GGA-PBEsol predicts that CuCd2AlSe4 (I-4) has an average volume per atom of 24 A^3/atom.